crystal  case  method  remark  result
interstitial H close to the interface of a nitrided SiO2 layer on 4H-SiC(11-20)  d = 2.1 Å from interface 1 into a-SiO2, bonding: 1 N (q = +1), 1 Si (q = -1)  HISS  one site in one model; its rebonding leaves an atom further out short of a bond; its depth differs with its charge; the same calculation in HSE06 missed its lab check  effective correlation energy U for defect charge q = 0 -1.67 eV
Ga vacancy near the interface of SiO2 on the polar faces of Al0.25Ga0.75N  3.9 Å deep in Al0.25Ga0.75N from interface 2, the N-polar (000-1) face of Al0.25Ga0.75N in contact with SiO2, 4-fold N coordinated  HISS  one site in one model; the defect moves or rebonds away from this site; a broken-symmetry spin state; the same calculation in HSE06 missed its lab check  effective correlation energy U for defect charge q = +1 -0.35 eV
N vacancy near the interface of SiO2 on Si3N4 (model 2)  site in the amorphous Si3N4 film, 6.3 Å off interface 2, CN = 3 (Si)  r2SCAN  one site in one model; its rebonding leaves an atom further out short of a bond; the same calculation in HSE06 missed its lab check  effective correlation energy U for defect charge q = +2 0.79 eV
an In vacancy near the interface of Al2O3 on In-terminated InP(001)  1.2 Å into the InP from interface 1, the upper cation-terminated (001) face of InP against Al2O3, at a site bonded to 2 O + 2 P  HSE06  one site in one model; the defect moves or rebonds away from this site; includes a wider rearrangement of the stack; not converged with the cell's size; this method missed its lab check  effective correlation energy U for defect charge q = 0 -0.15 eV